First-principles data

| Formula | Symmetry | Case | Theory | Remark | Average DOS within approximately ±0.4 eV of the Fermi level [states/eV per atom] |
|---|---|---|---|---|---|
| TiWAl6 | C2/m | Ga substituting for Al (next to 8 Al, 2 Ti and 2 W), 1 in 18 | AM05 | - | 0.304 |
| VTaC₂ | P4/mmm, tetragonal | - | GGA-PBEsol | - | 0.499 |
| AgCuNiAl | F-43m | - | AM05 | - | 0.417 |
| Ta3Nb3Sn2 | Pmm2 | - | GGA-PBE | doubtful | 0.953 |